When La₂C₂Cl (space group C2/c) is calculated with r2SCAN meta-GGA, the enthalpy of formation is -1.16 eV per atom.
When Ca5Ru2Ge (space group I4/mcm) is calculated with r2SCAN meta-GGA, the net spin moment is 0.34 μ_B/atom.
When Ba2PCl (space group R-3m) is calculated with r2SCAN+rVV10, the electron density-of-states effective mass is 1.14 mₑ, the minimum directional electron effective mass is 0.46 mₑ, the effective electron mass m_n* in the direction of largest mass is 0.49 mₑ, the energy of the next band above the CBM at the same k-point, relative to the CBM is 2.57 eV, the m*_DOS,h is 10.82 mₑ and the m_h* along the lightest direction is 2.83 mₑ.
We ran HSE06 hybrid DFT on HgC₄F₆ (space group P-1) and found that its calculated lowest direct bandgap is 5.27 eV.